First-principles data

the transition state of the gas-phase silylation NbCl5 + SiH4 → Nb(SiH3)Cl4 + HCl, singlet path by ωB97X-D3(BJ) → absolute value of the imaginary frequency 270 cm^-1, r(Nb–H) for the extra bond linking the two reactants 2.16 Å, order of the additional niobium-hydrogen bond between the two reacting species from Mayer analysis 0.13, net Hirshfeld charge on the first reactant moiety -0.04 e
transition state for gas-phase addition of HCHO to OsO$_{4}$ to form OsO$_{2}$(HCOO)(OH), on the singlet potential energy surface by ωB97X-D3(BJ) → absolute value of the imaginary frequency 1199 cm^-1, net Hirshfeld charge on the first reactant moiety -0.11 e
transition-state structure for vapor-phase formation of Si(CH$_{3}$)$_{3}$(OSiH$_{2}$OSiH$_{2}$OCH$_{3}$) from Si(CH$_{3}$)$_{3}$(OCH$_{3}$) and cyclo-(OSiH$_{2}$OSiH$_{2}$), singlet path; second reactant: a molecular model of a siloxane ring of two Si; surface modeled: silica by ωB97X-D3(BJ) → absolute value of the imaginary frequency 92 cm^-1, net Hirshfeld charge on the first reactant moiety 0.12 e
transition state of the gas-phase protolysis MoO2Cl2 + HN(CH3)2 → MoO2(N(CH3)2)Cl + HCl, on the singlet potential energy surface by ωB97X-D3(BJ) → absolute value of the imaginary frequency 549 cm^-1, net Hirshfeld charge on the first reactant moiety -0.17 e
first-order saddle point on the gas-phase ligand-exchange pathway from BBr$_{3}$ + Si$_{2}$H$_{6}$ to BHBr$_{2}$ + SiH$_{3}$SiH$_{2}$Br, on the singlet potential energy surface by ωB97X-D3(BJ) → absolute value of the imaginary frequency 187 cm^-1, r(B–Si) for the extra bond linking the two reactants 2.53 Å, order of the additional boron-silicon bond between the two reacting species from Mayer analysis 0.17, net Hirshfeld charge on the first reactant moiety -0.14 e
the transition state of the gas-phase reaction HfCl4 + SiH3OSiOSiH3 → Hf(SiCl(OSiH3)2)Cl3, singlet path, step 2 of 2; second reactant: a molecular model of a twofold Si, which is a silylene; surface modeled: silica by ωB97X-D3(BJ) → absolute value of the imaginary frequency 39 cm^-1, net Hirshfeld charge on the first reactant moiety 0.01 e
transition state of the gas-phase ligand exchange Si(CH3)3(N(CH3)2) + AlH3 → SiH(CH3)3 + AlH2(N(CH3)2), on the singlet potential energy surface by ωB97X-D3(BJ) → absolute value of the imaginary frequency 127 cm^-1, r(Si–Al) for the extra bond linking the two reactants 2.76 Å, order of the additional silicon-aluminum bond between the two reacting species from Mayer analysis 0.21, net Hirshfeld charge on the first reactant moiety 0.04 e
first-order saddle point on the gas-phase ligand-exchange pathway from WF$_{6}$ + SiH$_{2}$Cl$_{2}$ to WClF$_{5}$ + SiH$_{2}$ClF, on the singlet potential energy surface by ωB97X-D3(BJ) → absolute value of the imaginary frequency 151 cm^-1, net Hirshfeld charge on the first reactant moiety -0.02 e
transition state of the gas-phase ligand exchange Rh(C2H4)2Cp + Al(CH3)3 → Rh(C2H4)2(CH3) + Al(CH3)2Cp, spin multiplicity 1, reaction step 1/2 by ωB97X-D3(BJ) → absolute value of the imaginary frequency 121 cm^-1, net Hirshfeld charge on the first reactant moiety 0.25 e
transition state of the gas-phase oxygen transfer MoOF4 + CO → MoF4 + CO2, along the triplet reaction coordinate by ωB97X-D3(BJ) → absolute value of the imaginary frequency 240 cm^-1, r(Mo–C) for the extra bond linking the two reactants 2.37 Å, order of the additional molybdenum-carbon bond between the two reacting species from Mayer analysis 0.30, net Hirshfeld charge on the first reactant moiety -0.24 e, total spin population on the atoms of the first reactant 1.73
transition state of the gas-phase reaction MoH2Cp2 + B(OH)(OSiH3)2 → MoH(OB(OSiH3)2)Cp2 + H2, singlet path; second reactant: a molecular model of boron's hydroxyl; surface modeled: silica by ωB97X-D3(BJ) → absolute value of the imaginary frequency 578 cm^-1, r(Mo–H) for the extra bond linking the two reactants 2.37 Å, order of the additional molybdenum-hydrogen bond between the two reacting species from Mayer analysis 0.20, net Hirshfeld charge on the first reactant moiety 0.61 e
first-order saddle point on the gas-phase ligand-exchange pathway from NbF$_{5}$ + SiCl$_{4}$ to NbClF$_{4}$ + SiCl$_{3}$F, on the singlet potential energy surface by ωB97X-D3(BJ) → absolute value of the imaginary frequency 95 cm^-1, net Hirshfeld charge on the first reactant moiety 0.04 e
transition state of the gas-phase silylation Rh(C2H4)2(acac) + Si2H6 → Rh(C2H4)2(SiH3) + SiH3OC(CH3)(CHC(CH3)(O)), singlet path, step 2 of 2; acac: acetylacetonate by ωB97X-D3(BJ) → absolute value of the imaginary frequency 148 cm^-1, r(Rh–Si) for the extra bond linking the two reactants 2.51 Å, order of the additional rhodium-silicon bond between the two reacting species from Mayer analysis 0.54, net Hirshfeld charge on the first reactant moiety 0.17 e
transition state of the gas-phase reaction Ru(C2H5)Cp(CO)2 + HOSiH2OSiH2OH → Ru(OSiH2OSiH2OH)Cp(CO)2 + C2H6, singlet path, step 1 of 2; second reactant: a molecular model of a pair of neighbouring silanols; surface modeled: silica by ωB97X-D3(BJ) → absolute value of the imaginary frequency 942 cm^-1, r(Ru–H) for the extra bond linking the two reactants 1.96 Å, order of the additional ruthenium-hydrogen bond between the two reacting species from Mayer analysis 0.17, net Hirshfeld charge on the first reactant moiety 0.52 e
TS of the oxidative addition CuCl(g) + CH$_{4}$(g) → CuH(CH$_{3}$)Cl(g), along the triplet reaction coordinate by ωB97X-D3(BJ) → absolute value of the imaginary frequency 1355 cm^-1, net Hirshfeld charge on the first reactant moiety 0.07 e, total spin population on the atoms of the first reactant 1.18
the transition state of the gas-phase reaction CH3C(O)OH + cyclo[OSiH2OSiH2OSiH2OSiH2] → CH3C(O)OSiH2OSiH2OSiH2OSiH2OH, singlet path; second reactant: a molecular model of a siloxane ring of four Si; surface modeled: silica by ωB97X-D3(BJ) → absolute value of the imaginary frequency 114 cm^-1, net Hirshfeld charge on the first reactant moiety 0.04 e
saddle point for the gas-phase MoCl$_{5}$ + SiHCl$_{3}$ → Mo(SiCl$_{3}$)Cl$_{4}$ + HCl silylation reaction, S = 1/2 pathway by ωB97X-D3(BJ) → absolute value of the imaginary frequency 606 cm^-1, r(Mo–H) for the extra bond linking the two reactants 1.91 Å, order of the additional molybdenum-hydrogen bond between the two reacting species from Mayer analysis 0.20, net Hirshfeld charge on the first reactant moiety -0.09 e, total spin population on the atoms of the first reactant 1.04
first-order saddle point on the gas-phase ligand-exchange pathway from SiCl(CH$_{3}$)$_{3}$ + Si$_{2}$H$_{6}$ to SiH(CH$_{3}$)$_{3}$ + SiH$_{3}$SiH$_{2}$Cl, on the singlet potential energy surface by ωB97X-D3(BJ) → absolute value of the imaginary frequency 168 cm^-1, r(Si–Si) for the extra bond between the two reactant fragments 2.95 Å, Mayer bond order of the additional Si–Si bond between the two reactants 0.19, net Hirshfeld charge on the first reactant moiety -0.02 e
saddle point for the gas-phase CrO$_{2}$Cl$_{2}$ + H → CrO$_{2}$Cl + HCl abstraction reaction, S = 1/2 pathway by ωB97X-D3(BJ) → absolute value of the imaginary frequency 1500 cm^-1, net Hirshfeld charge on the first reactant moiety -0.03 e, total spin population on the atoms of the first reactant 0.29
transition state of the gas-phase ligand exchange MoCp(CO)2(NO) + AlCl3 → MoCl(CO)2(NO) + AlCpCl2, spin multiplicity 1, reaction step 1/2 by ωB97X-D3(BJ) → absolute value of the imaginary frequency 91 cm^-1, net Hirshfeld charge on the first reactant moiety 0.29 e
the transition state of the gas-phase reaction Hf(CH3O)(MeCp)2(CH3) + HOSiH2OSiH2OH → Hf(OSiH2OSiH2OH)(MeCp)2(CH3) + CH3OH, singlet path; second reactant: a molecular model of a pair of neighbouring silanols; surface modeled: silica by ωB97X-D3(BJ) → absolute value of the imaginary frequency 436 cm^-1, net Hirshfeld charge on the first reactant moiety 0.19 e
first-order saddle point on the gas-phase ligand-exchange pathway from Ga(CH$_{3}$)$_{3}$ + SiCl$_{4}$ to Ga(CH$_{3}$)$_{2}$Cl + SiCl$_{3}$CH$_{3}$, on the singlet potential energy surface by ωB97X-D3(BJ) → absolute value of the imaginary frequency 203 cm^-1, net Hirshfeld charge on the first reactant moiety 0.06 e
the transition state of the gas-phase oxidative addition CuCl + NH3 → CuH(NH2)Cl, triplet path by ωB97X-D3(BJ) → absolute value of the imaginary frequency 1640 cm^-1, net Hirshfeld charge on the first reactant moiety 0.04 e, total spin population on the atoms of the first reactant 1.16
the transition state of the gas-phase reaction MoCl5 + Si(OH)(CH3)(OSiH3)2 → Mo(OSi(CH3)(OSiH3)2)Cl4 + HCl, doublet path; second reactant: a molecular model of a silanol beside a methyl; surface modeled: a low-k organosilicate by ωB97X-D3(BJ) → absolute value of the imaginary frequency 985 cm^-1, net Hirshfeld charge on the first reactant moiety 0.05 e, total spin population on the atoms of the first reactant 0.99